First-principles data

We ran transition-state theory on rev-vdW-DF2//r2SCAN+rVV10 on the reaction O-AlMe(OiPr)* + H2O2 → O-Al(OMe)(OiPr)* + H2O (oxidant's insertion; following O-H* + AlMe2(OiPr) → O-AlMe(OiPr)* + CH4; the grafted Al is bonded to one O and one OH of the surface) on α-cristobalite SiO2(101) with a single-silanol density of 4.9 nm⁻² (1.63 nm² supercell) (remark: not checked against measurements) and found that its lg(k/s⁻¹) for passage over the barrier from the adsorbed state at 300 °C is 4.2 and its lg(k/s⁻¹) for passage over the barrier from the adsorbed state at 400 °C is 5.8.
We ran transition-state theory on HSE06-D3(BJ)//r2SCAN+rVV10 on the etch step (*N)2(*NH)SiF + HF(g) → (*N)2SiF2···*NH2 (HF adding across the Si-N back bond (to *NH); biaxially strained by +4%) on NH2/NH-terminated β-Si3N4(0001) (6.0 NH2/nm², 6.0 NH/nm²) (1.62 nm² surface cell) (remark: r2SCAN+rVV10 missed its lab check on barriers; a higher saddle may lie on the way) and found that its log10 of the rate constant in s⁻¹ for passage from the adsorbed state through the TS at 25 °C is -11.7, its log10 of the rate constant in s⁻¹ for passage from the adsorbed state through the TS at 250 °C is -1.4 and its log10 of the rate constant in s⁻¹ for passage from the adsorbed state through the TS at 600 °C is 4.1.